First-principles data

compound & symmetry & case & method & remark & change in the relaxed work of separation per F atom (its segregation energy from the crystal to the new surface, negative if it embrittles) [eV] & relative change in the relaxed work of separation (from the pure crystal's) [%] & relaxed work of separation (both faces together) [J/m²] \\
\hline
cubic Cu & Fm-3m, no. 225 & (111) cleavage through a layer of interstitial F, 4.52 F atoms/nm² (1 per 4 primitive surface cells), charge-neutral supercell, cleaved between atomic layers 2.06 Å apart & r2SCAN & not checked against measurements & -3.20 & -73.8 & 0.825 \\